Ba3Er2O5Cl2 (space group I4/mmm); r2SCAN; barium 5p occupation number per atom 5.9; DOS-weighted average of E − E_VBM over occupied Ba 5p states -11.17 eV; erbium 5d occupation number per atom 1.4; DOS-weighted average of E − E_VBM over occupied Er 5d states -1.93 eV; oxygen 2p occupation number per atom 5.1; DOS-weighted average of E − E_VBM over occupied O 2p states -1.23 eV
Ag4AuZn (space group Amm2); r2SCAN; silver 4d occupation number per atom 9.9; silver 4d band centre (filled states only, Fermi level at zero) -4.88 eV; gold 5d occupation number per atom 9.8; gold 5d band centre (filled states only, Fermi level at zero) -4.34 eV; zinc 3d occupation number per atom 10; zinc 3d band centre (filled states only, Fermi level at zero) -7.66 eV
Y3GaC3 (space group Pmma); r2SCAN; carbon 2p occupation number per atom 3.2; carbon 2p band centre (filled states only, Fermi level at zero) -3.91 eV
LiMgAlH6 (space group P321); r2SCAN; aluminum 3p occupation number per atom 2.1; DOS-weighted average of E − E_VBM over occupied Al 3p states -2.97 eV; hydrogen 1s occupation number per atom 1.4; DOS-weighted average of E − E_VBM over occupied H 1s states -2.12 eV
MgZnS2 (space group P3m1); r2SCAN; zinc 3d occupation number per atom 10; DOS-weighted average of E − E_VBM over occupied Zn 3d states -5.68 eV; sulfur 3p occupation number per atom 5.4; DOS-weighted average of E − E_VBM over occupied S 3p states -1.90 eV
YCo3Sn2 (space group P6/mmm); r2SCAN; tin 5p occupation number per atom 3.0; tin 5p band centre (filled states only, Fermi level at zero) -3.75 eV
BaCaAsF (space group P4/nmm); r²SCAN+rVV10; barium 5p occupation number per atom 6.0; DOS-weighted average of E − E_VBM over occupied Ba 5p states -12.66 eV; arsenic 4s occupation number per atom 1.8; DOS-weighted average of E − E_VBM over occupied As 4s states -8.74 eV; arsenic 4p occupation number per atom 4.9; DOS-weighted average of E − E_VBM over occupied As 4p states -0.60 eV
Mn4NiAuN2 (space group P-6m2); r2SCAN; nitrogen 2p occupation number per atom 4.4; nitrogen 2p band centre (filled states only, Fermi level at zero) -5.46 eV
Pt5Zn2Ge (space group Pbam); r2SCAN; germanium 4p occupation number per atom 3.0; germanium 4p band centre (filled states only, Fermi level at zero) -5.16 eV
ZrPtGa2 (space group Cmcm); r2SCAN; zirconium 4d occupation number per atom 3.0; zirconium 4d band centre (filled states only, Fermi level at zero) -2.79 eV; platinum 5d occupation number per atom 8.9; platinum 5d band centre (filled states only, Fermi level at zero) -4.50 eV; gallium 4s occupation number per atom 1.0; gallium 4s band centre (filled states only, Fermi level at zero) -7.84 eV
Hf3GeP2 (space group Immm); r2SCAN; phosphorus 3p occupation number per atom 3.8; phosphorus 3p band centre (filled states only, Fermi level at zero) -4.52 eV
Sc4Rh2Ga (space group R-3m); r2SCAN; gallium 4p occupation number per atom 2.8; gallium 4p band centre (filled states only, Fermi level at zero) -2.37 eV
Y4PtGa3 (space group Pmm2); r2SCAN; yttrium 4d occupation number per atom 1.9; yttrium 4d band centre (filled states only, Fermi level at zero) -1.81 eV; platinum 5d occupation number per atom 8.9; platinum 5d band centre (filled states only, Fermi level at zero) -3.43 eV; gallium 4s occupation number per atom 1.1; gallium 4s band centre (filled states only, Fermi level at zero) -6.27 eV
Sr2BiRhO6 (space group C2/m); r2SCAN; oxygen 2p occupation number per atom 5.1; DOS-weighted average of E − E_VBM over occupied O 2p states -3.39 eV
PtCrSbO6 (space group P42nm); r²SCAN+U; platinum 5d occupation number per atom 7.6; DOS-weighted average of E − E_VBM over occupied Pt 5d states -4.04 eV; chromium 3d occupation number per atom 4.0; DOS-weighted average of E − E_VBM over occupied Cr 3d states -2.54 eV; antimony 5s occupation number per atom 0.7; DOS-weighted average of E − E_VBM over occupied Sb 5s states -9.19 eV
Ra2MgUO6 (space group Fm-3m); r2SCAN; uranium 6d occupation number per atom 1.9; DOS-weighted average of E − E_VBM over occupied U 6d states -2.97 eV; uranium 5f occupation number per atom 2.5; DOS-weighted average of E − E_VBM over occupied U 5f states -1.74 eV; oxygen 2p occupation number per atom 5.0; DOS-weighted average of E − E_VBM over occupied O 2p states -1.74 eV
Bi5CoFe4O15 (space group P1); r²SCAN+U; iron 3d occupation number per atom 5.7; DOS-weighted average of E − E_VBM over occupied Fe 3d states -5.20 eV; oxygen 2p occupation number per atom 5.1; DOS-weighted average of E − E_VBM over occupied O 2p states -2.58 eV
LaPdZn2In (space group Imm2); r2SCAN; lanthanum 5d occupation number per atom 2.2; lanthanum 5d band centre (filled states only, Fermi level at zero) -2.14 eV; lanthanum 4f occupation number per atom 0.2; lanthanum 4f band centre (filled states only, Fermi level at zero) -1.54 eV; palladium 4d occupation number per atom 9.4; palladium 4d band centre (filled states only, Fermi level at zero) -3.20 eV
YScCr2B8 (space group Pmc21); r2SCAN; yttrium 4d occupation number per atom 2.1; yttrium 4d band centre (filled states only, Fermi level at zero) -4.11 eV; scandium 3d occupation number per atom 1.7; scandium 3d band centre (filled states only, Fermi level at zero) -3.23 eV; chromium 3d occupation number per atom 5.0; chromium 3d band centre (filled states only, Fermi level at zero) -2.67 eV
Ag2Mn3(P2O7)2 (space group P-1); r²SCAN+U; silver 4d occupation number per atom 9.9; DOS-weighted average of E − E_VBM over occupied Ag 4d states -1.65 eV; manganese 3d occupation number per atom 5.2; DOS-weighted average of E − E_VBM over occupied Mn 3d states -2.05 eV; phosphorus 3p occupation number per atom 1.1; DOS-weighted average of E − E_VBM over occupied P 3p states -6.52 eV
C12H17PS (space group P1); r²SCAN+rVV10; carbon 2p occupation number per atom 3.2; hydrogen 1s occupation number per atom 0.7; DOS-weighted average of E − E_VBM over occupied H 1s states -5.24 eV; phosphorus 3p occupation number per atom 2.7; sulfur 3p occupation number per atom 4.7; DOS-weighted average of E − E_VBM over occupied S 3p states -0.93 eV
BaCuScTe3 (space group Cmcm); r²SCAN+rVV10; barium 5p occupation number per atom 6.0; DOS-weighted average of E − E_VBM over occupied Ba 5p states -13.89 eV; copper 3d occupation number per atom 9.8; DOS-weighted average of E − E_VBM over occupied Cu 3d states -2.52 eV; scandium 3d occupation number per atom 1.7; DOS-weighted average of E − E_VBM over occupied Sc 3d states -2.69 eV
Cr3NiIr4 (space group I4/mmm); r2SCAN; chromium 3d occupation number per atom 5.0; chromium 3d band centre (filled states only, Fermi level at zero) -2.21 eV; nickel 3d occupation number per atom 8.7; nickel 3d band centre (filled states only, Fermi level at zero) -2.27 eV; iridium 5d occupation number per atom 7.9; iridium 5d band centre (filled states only, Fermi level at zero) -3.44 eV
Ba2GaSn2 (space group C2/m); r2SCAN; tin 5s occupation number per atom 1.6; tin 5s band centre (filled states only, Fermi level at zero) -7.06 eV; tin 5p occupation number per atom 3.4; tin 5p band centre (filled states only, Fermi level at zero) -1.95 eV